Computed values

At the HSE06 level, interstitial molybdenum within the layer of free-standing single-layer 2H-MoSe₂ (remark: the same atoms are lower as another defect; not checked against measurements) shows an E^f[D^0] with bcc Mo as the Mo reservoir of 4.46 eV, a neutral defect formation energy (Mo-rich) of 4.46 eV and a neutral defect formation energy (Se-rich) of 6.77 eV.

At the RPBE-D3//r²SCAN+rVV10 level, Ru(EtCp)2 adsorbed on amorphous Si2N2O with 1.7 NH2, 3.4 OH and 3.4 NH per nm² (molecularly adsorbed at 0.85 per nm²) (remark: not checked against measurements; one small patch, and a learned potential made the glass; the surface is metastable, as it has a lower form) shows an adsorption energy (negative if bound) of -0.89 eV.

At the scalar-relativistic ωB97M-V level, a pair of neutral V and Cu atoms in vacuum (pair energy minus the sum of the isolated-atom energies, lowest state found) (remark: not checked against measurements) shows an interatomic potential at 1.1 Å of 44.90 eV, an interatomic potential at 1.2 Å of 27.66 eV, an interatomic potential at 1.3 Å of 17.12 eV, an interatomic potential at 1.4 Å of 10.63 eV, an interatomic potential at 1.5 Å of 6.545 eV and an interatomic potential at 1.6 Å of 3.892 eV.

According to RPBE-D3//r²SCAN+rVV10, N₂O adsorbed on an isolated graphene sheet (molecularly adsorbed at 0.77 per nm²) has an adsorption energy (negative if bound) of -0.16 eV.

At the rev-vdW-DF2 level, SiI₃OC(CH₃)(CHC(CH₃)(O)) adsorbed on Co/Si-terminated CoSi₂(110) (remark: a lower, chelated state may have been missed) shows a shortest C-Co distance (adsorbate C, surface Co) of 2.16 Å, a shortest O-Si distance (adsorbate O, surface Si) of 1.73 Å, a shortest C-Si distance (adsorbate C, surface Si) of 1.97 Å, a shortest I-Co distance (adsorbate I, surface Co) of 2.65 Å, a maximum C-C bond length within the adsorbate of 1.52 Å and a longest C-O bond length in the adsorbate of 1.45 Å.

According to harmonic transition-state theory on RPBE//rev-vdW-DF2, the elementary step CCHCHCCHC* → CCHCHC* + CHC* on Rh(111) at an N precoverage of 4.0 nm⁻² (surface cell area 1.01 nm²) (remark: the layer rearranges into a higher form than its reference, and a lower one may exist) has a log10 k_fwd (s⁻¹) at 200 °C of -1.1, a log10 k_fwd (s⁻¹) at 300 °C of 1.6 and a log10 k_fwd (s⁻¹) at 400 °C of 3.4.

At the CCSD(T)//ωB97X-D3(BJ) level, the gas-phase dissociation InMe(OMe) → In(OMe) + CH3 (remark: not checked against measurements) shows a 0 K bond dissociation energy of 0.59 eV.

At the rev-vdW-DF2 on r²SCAN+rVV10 geometries level, the reaction Si-C + H2 → Si-H + H-C of one molecule with one Si-C bond in amorphous SiOCN (hydrogen content 11 at.%, cell composition Si₄₀O₄₀N₁₈C₁₀H₁₄) (lowest located in a site search for this bond type) (remark: barely checked against measurements; the glass is a bond-switching model; probably about 0.2 eV too low, to judge by coupled cluster on molecules) shows an energy of the transition state with respect to the separated reactants (free molecule and glass) of 1.83 eV.